vacant O site with 2 additional H near the a-SiO₂/a-InGaZnO₄ interface (model #2), in the amorphous SiO₂, 0.4 Å away from interface 1 by HISS (remark: one site in one model; includes a wider rearrangement of the stack; not checked against measurements) → energy released on binding 2 free H atoms at constant charge +2 7.20 eV, energy released on binding 2 free H atoms at constant charge 0 4.56 eV, Eb relative to 2 free H atoms (positive if bound), EF at the CBM of a-InGaZnO₄ 4.56 eV
dissociative attachment process e + CoCl(CO)₂ → Cl + Co(CO)₂⁻ in the gas phase by CCSD(T)//ωB97X-D3(BJ) (remark: not checked against measurements; a ground state's spin is unsure) → thermodynamic energy threshold E_thr at 0 K 3.04 eV
fluorinated m-HfO₂(001) (7.6 bridging F nm⁻²) after exchange of 3.8 O nm⁻² for 2 F apiece, A = 1.05 nm² per surface cell by r2SCAN+rVV10 (remark: the starting surface has a lower form) → E_VBM − E_vac of the slab -9.38 eV, slab EC relative to the vacuum level -4.66 eV
reaction O2* → 2 O* on Ir(111) precovered with 1.9 (MeCp) per nm², lateral cell area: 1.61 nm² by RPBE//rev-vdW-DF2 (remark: not checked against measurements) → ΔE_rxn (species adsorbed separately) -1.87 eV
theta-Al2O3 in C2/m, Ge on Al's site next to a vacancy of Al, in the lowest form on its migration path by DFT-PBEsol (remark: not checked against measurements) → lowest eigenvalue of the elastic dipole tensor in charge state -2, with the Fermi level at the VBM (positive for lattice expansion) -10.3 eV, middle eigenvalue of the elastic dipole tensor, charge state -2, EF at the valence band maximum (positive for lattice expansion) 7.1 eV, largest eigenvalue of the defect force-dipole tensor at charge -2, with the Fermi level at the valence band edge (positive when the defect expands the lattice) 8.8 eV
regular Ga–O bond near the interface between amorphous InGa₃Zn₂O₈ and amorphous HfO₂ on top of it, 1.6 Å into the amorphous InGa3Zn2O8 from interface 2, total charge 0, reaction: Ga-O + H2O → Ga-OH + H-O by HISS + transition-state theory with a kT/h prefactor (remark: one path at one site in one model; not checked against measurements) → log10(kf/s⁻¹) with zero-point energy correction at 125 °C -13.7, log10(kf/s⁻¹) with zero-point energy correction at 400 °C -2.6, log10 of the reverse-reaction rate per second with zero-point vibrational energy correction, 125 °C -11.0, log10 of the reverse-reaction rate per second with zero-point vibrational energy correction, 400 °C -1.0
α-cristobalite SiO₂(101) surface with 4.9 single silanol groups per nm², Cl atom (bonded to Si; accepting an H bond from O; one of 2 alike) of intact adsorbed SiCl2, coverage = 0.61/nm2 by PBEsol ΔSCF on r2SCAN+rVV10 geometries (remark: its lab check passed, but had no case like this; at best metastable, as a reacted form is lower) → Cl 2p3/2 XPS binding energy referred to the vacuum level of the surface before adsorption and calibrated to a single measured peak 204.72 eV
(110) face of molybdenum with 0.5 monolayer of atomic oxygen in a (2×1) superstructure on threefold-coordinated hollow sites, reaction TiCl4 → TiCl3* + Cl* (dissociative adsorption), lateral cell area of 1.12 nm² by RPBE//r2SCAN+rVV10 (remark: not checked against measurements) → ΔE_rxn from the separated reactants to the product -0.14 eV, reaction energy ΔE, separated reactants → product, at the most favorable site found -0.64 eV
unmodified TiN (100) surface, ordered monolayer of the thiol C6H6S (R-SH → RS* + ½ H2, R = phenyl), packing density 3.74 molecules/nm², 1 per supercell by rev-vdW-DF2 → average number of bonds anchoring the adsorbate to the surface 2 per molecule, average S–Ti bond length (molecule–surface) 2.64 Å
ZnO (space group P6_3mc) doped with 8.8×10²⁰ cm⁻³ of Sb replacing 2.08% of the Zn atoms, ordered doping, neutral 3m-symmetry centers, lattice parameters constrained to undoped r2SCAN values, excluding spin-orbit coupling by HSE06 on r2SCAN geometries (remark: not checked against measurements; another form is close in energy, and other methods may prefer it) → electron–dopant scattering potential (rms matrix element × cell volume) for states 0.60 Å⁻¹ apart and 1.05 eV from the band edge 97 eV Å³
gas-phase EI fragmentation pathway CoO(OH)₂ + e⁻ → Co(OH)₂ + O⁺ + 2e⁻ by r2SCAN-D4//ωB97X-D3(BJ) (remark: not checked against measurements) → thermodynamic energy threshold E_thr at 0 K 17.16 eV
reaction Ru(PhEt)(chd)* + O* → Ru(cyclo[C(CHCH3)CHCHCHCHCH])(chd)* + OH* on Ru(10-11), PhEt: ethylbenzene, chd: 1,3-cyclohexadiene by optB88-vdW//rev-vdW-DF2 (remark: the same calculation in rev-vdW-DF2 missed its lab check) → activation barrier from reactants adsorbed at infinite separation 1.60 eV